First-principles data

r²SCAN+rVV10 run on 5-layer stack of WS2 in AbA BcB CaC AcA CaC stacking, bottom-up stacking notation, uppercase anions (remark: not checked against measurements) finished: mean electrostatic potential at layer 5's atoms minus layer 4's (from the bottom) = -6.9 mV, electron transfer upward from layer 4 to layer 5 = 0.07 ×10¹² cm⁻²
HSE06-D3(BJ)//r²SCAN+rVV10 run on amorphous SiO2 film surface with an areal OH density of 4.1/nm², reaction O-H* + Mo(MeCp)(CO)2(NO) → O-Mo(CO)2(NO)* + MeCpH (Mo(MeCp)(CO)2(NO) = dicarbonyl(methylcyclopentadienyl)(nitrosyl)molybdenum), cell footprint 1.45 nm² (remark: not checked against measurements; one patch of a glass that a learned potential made; the slab has a lower form) finished: reaction energy (from the separated reactants to the adsorbed products) = -0.39 eV, reaction energy (from the separated reactants to the separated products) = 0.55 eV, desorption energy of the gaseous product = 0.94 eV
HSE06 on r²SCAN geometries run on amorphous InGaZnO4, Ga atom (bonded to 4 O; 3.90 Å from the defect) at an O vacancy holding one H (charge +1; as H on metal; the missing O was bonded to 1 In and 2 Zn; nearest metals Zn at 2.0 Å, In at 2.1 Å, Zn at 2.3 Å, Ga at 2.8 Å and Ga at 3.0 Å) (remark: such values missed their lab check; a learned potential made the glass) finished: quadrupole coupling C_Q of ⁷¹Ga = 11.6 MHz
LC-ωPBE-D3(BJ)/SMD//B3LYP-D4 run on the aqueous cleavage of the Si-Si bond of Si(SiH3)2F-SiH3 (a cluster model of silicon) by HF, 3 further explicit waters, etchant at 1 mol/L, associative path (remark: this method missed its lab check; in ωB97M-V/SMD it lies below a neighboring minimum, so is no barrier from that side) finished: Gibbs energy of the first transition state relative to the separated reactants (Si-F forms and H transfer, 25 °C) = 33.3 kJ/mol
LAK on r²SCAN geometries run on amorphous oxide of Ga and Zn in the atomic ratio 1:1, O atom (bonded to 2 Ga and 1 Zn; 2.94 Å from the defect) at interstitial H (charge -1; as H on metal; nearest metals Zn at 1.7 Å, Zn at 1.9 Å, Ga at 2.4 Å, Ga at 3.2 Å and Zn at 3.3 Å) (remark: such values missed their lab check; a learned potential made the glass; usually not the lowest form at this charge) finished: quadrupole coupling C_Q of ¹⁷O = 4.55 MHz
DD-RSH-CAM run on cubic diamond (C), silicon in an interstitial position (Si_{i}) finished: distance from the Si atom to its nearest neighbour, C (charge +2) = 1.71 Å, distance from the Si atom to its nearest neighbour, C (charge +1) = 1.70 Å, distance from the Si atom to its nearest neighbour, C (charge 0) = 1.70 Å, distance from the Si atom to its nearest neighbour, C (charge -1) = 1.64 Å, distance from the Si atom to its nearest neighbour, C (charge -2) = 1.59 Å
DFT (r2SCAN) run on amorphous oxide of In and Zn in the atomic ratio 1:3, In atom (bonded to 4 O; to 5 O without the defect; 2.46 Å from the defect) at an O vacancy holding two H (charge +2; as one H on metal and a hydroxyl; the missing O was bonded to 2 In and 2 Zn; nearest metals Zn at 1.8 Å, Zn at 2.3 Å, In at 2.5 Å, In at 2.6 Å and Zn at 2.8 Å) (remark: such values missed their lab check, which had only other elements; a learned potential made the glass) finished: quadrupole coupling C_Q of ¹¹⁵In = -151 MHz, field-gradient asymmetry η = 0.21
scalar-relativistic r²SCAN run on an isolated pair of neutral Si and I atoms, lowest electronic state found, positive if the I end is positive finished: dipole moment (0.6 Å apart) = 2.34 D, dipole moment (0.7 Å apart) = 2.59 D, dipole moment (0.8 Å apart) = 3.62 D, dipole moment (0.9 Å apart) = 3.79 D, dipole moment (1 Å apart) = 3.58 D, dipole moment (1.1 Å apart) = 3.27 D
DFT (LDA) run on P21/c ZrO2 co-doped with 6.25% Y and 3.12% Ti on the cation sublattice, charge-compensated by vacancies on 1.56% of O sites, unstressed, disorder represented by a single Zr29Y2TiO63 quasirandom cell (remark: not checked against measurements) finished: shortest edge of the pseudocubic cell = 5.111 Å, middle edge of the pseudocubic cell = 5.179 Å, longest edge of the pseudocubic cell = 5.247 Å
rev-vdW-DF2 run on reaction IrCl(CO)3(g) → Ir(s) + 1/2 Cl2(g) + 3 CO(g) (remark: this method missed its lab check, putting depositions too far uphill) finished: electronic reaction energy = 2.79 eV, reaction free energy with each gas at 1 bar (200 °C) = 1.04 eV, reaction free energy with each gas at 1 bar (300 °C) = 0.71 eV, reaction free energy with each gas at 1 bar (400 °C) = 0.38 eV
hybrid DFT (HSE06) run on complex of one oxygen vacancy and one added chlorine atom near the boundary between an amorphous Al2O3 film and bixbyite-phase In2O3(001), in bixbyite In2O3, 7.3 Å from interface 1 (remark: one site in one model) finished: net spin moment (charge state +1) = 0.00 μB, length of the Cl atom's shortest bond, to In (charge state +1) = 2.405 Å, intrinsic atomic orbital (IAO) charge of the Cl atom (charge state +1) = -0.07 e
hybrid DFT (HSE06) run on zinc-blende AlP (F-43m, cubic), arsenic in an interstitial position (As_{i}) (remark: the guest may have taken a host atom's site) finished: distance from the As atom to its nearest neighbour, P (charge +3) = 2.34 Å
DFT (r2SCAN) run on hydrogen at the symmetric [1-10] tilt boundary Σ3 (112) of fcc rhodium, with 1.41 solute atoms per square nanometre (remark: this method missed its lab check) finished: segregation energy from its most stable site in bulk Rh (negative if bound) (most stable site) = -0.29 eV
r²SCAN+rVV10 run on wurtzite-type GaN with erbium substituted on 33.3% of the cation sites, 0 GPa, one Ga32Er16N48 quasirandom supercell, spatially uniform +P to −P switching through P6_3/mmc (remark: 4f levels left out) finished: volume per cation site (at the transition state) = 25.63 Å³, c/a ratio (at the transition state) = 1.352, computed band gap (at the transition state) = 1.48 eV
DFT (r2SCAN) run on zinc-blende Si0.5Ge0.5 (F-43m, cubic), sulfur-on-silicon substitution (S_{Si}), an ordered alloy, charge +2, Td symmetry, atom: the defect's S, with 4 Ge as neighbours finished: single-atom (Einstein) wavenumber (stiffest axis, with all other atoms held) = 228 cm-1, single-atom (Einstein) wavenumber (middle axis, with all other atoms held) = 227 cm-1, single-atom (Einstein) wavenumber (softest axis, with all other atoms held) = 226 cm-1, single-atom (Einstein) wavenumber (stiffest axis, with all other atoms held, 64-site cell, one k-point) = 231 cm-1
rev-vdW-DF2 run on clean tungsten (110) surface, ordered monolayer of the amine C4H11N (R-NH2 → RNH2*, R = butyl), surface density 3.54 molecules per nm², 1 in each cell (remark: this kind of calculation missed its lab check; such tilts were far too large) finished: tilt of the tails from the surface normal = 59 degrees